First-principles data

We ran r2SCAN molecular dynamics on one impact of a neutral 8 eV He atom on clean W(100) surface (normal incidence, impact line 1.29 Å from one top W atom and 1.64 Å from another top W atom, slab at 0 K) (remark: one trajectory, not a mean) and found that its kinetic energy of the reflected He is 7.24 eV, its share of its energy that the reflected He keeps is 90.6 %, its exit angle of the reflected He (from the normal) is 12 degrees and its scattering angle of the reflected He (from its incident direction) is 168 degrees.